## Ca3Sb (C2/m)
r2SCAN meta-GGA results
formation energy per atom: -0.77 eV per atom

## Cu2Ge2O5 (R-3m)
r2SCAN meta-GGA results
formation energy per atom: -1.01 eV per atom